DFT results

When an O atom (bonded to 2 In and 2 Zn; 3.22 Å from the defect) at an O vacancy holding one H (charge +1; as H on metal; the missing O was bonded to 2 In and 1 Zn; nearest metals In at 1.7 Å, In at 2.4 Å, Ga at 3.1 Å, Zn at 3.3 Å and In at 3.6 Å) in low-density a-InGaZnO4 (ρ = 4.75 g/cm³) is calculated with DFT (r2SCAN) (remark: not checked against measurements; a learned potential made the glass; without the cell's charged background, about 0.2 eV higher per unit of positive charge; with the core hole its sign may differ), the ΔEB(O 1s, initial state) with respect to the pristine-film O average is 0.48 eV and the initial-state O 1s core-level binding energy shift relative to the same atom in the defect-free structure is -0.02 eV.